At the r2SCAN level, rhombohedral Cr₃Al₂CuSe₈ (#160) shows a bandgap pressure coefficient αP of 11.8 meV/GPa, a calculated bandgap volume deformation potential αV of -0.93 eV, a logarithmic volume derivative of the magnetic moment of 0.50 and an inverse volume compressibility of 79.2 GPa.
At the r2SCAN level, tetragonal Pd₅CoTe (#123) shows a density of states at the Fermi level with spin-orbit coupling of 0.34 per eV per atom.